Calculations on the etch step (*Si)3SiF + HF(g) → (*Si)2SiF2 + *SiH (HF breaking the Si-Si back bond) on Si(111), with one H on each top Si atom (1.15 nm² cell) with rev-vdW-DF2//r²SCAN+rVV10 (remark: r2SCAN+rVV10 missed its lab check on barriers) yield a barrier height measured from the adsorbed state of 1.75 eV, an energy of the TS referenced to the separated reactants of 1.48 eV and a reverse barrier of 1.99 eV.